Calculated properties

- gaseous AcOEt, name: ethyl acetate: G0W0@ωB97X-D3(BJ)//ωB97X-D3(BJ) vertical ionization energy from occupied level 13 (counted from the HOMO, degenerate levels as one) 19.1 eV